Simulation summary

Calculations on GaSiO3 (P-31m) with PBEsol yield a mean atomic volume of 11.5 Å³ per atom.
Calculations on BaAl3GaO7 (P63) with TPSS yield a theoretical energy band gap of 4.71 eV.
Calculations on neutral V_S (6-fold site) in La6YS8 (I4/mmm) (calculated in a cell of 30 atoms) with HSE06 yield an electronic density of states near the Fermi level (within about 0.4 eV) of 0.315 states/eV per atom.
Calculations on tetragonal yttrium dicarbide (I4/mmm) with LDA+U+SOC yield an electronic density of states near the Fermi level (within about 0.4 eV) of 0.257 states/eV per atom.
Calculations on Fe_Rh (site 2 of 2) in RhSi3As2 (P1) (site fraction 1/6) with PBEsol (remark: doubtful) yield a net spin magnetic moment per cell of 0.318 Bohr magnetons and a largest on-site spin moment of 0.157 Bohr magnetons.
Calculations on the (11-20) surface of MgCuAs (P3m1) (6.2 Å film) with HSE06 yield an ionization potential (IP) of 4.75 eV.
Calculations on the (11-20) surface plane of WCuAl (P3112) (8.8 Å thick film) with optB88-vdW (remark: doubtful: it includes the strain energy of another functional's geometry) yield a surface energy σ of 2.04 J/m².
Calculations on YAg5 (F-43m) with vdW-DF-cx yield an electronic density of states near the Fermi level (within about 0.4 eV) of 0.498 states/eV per atom.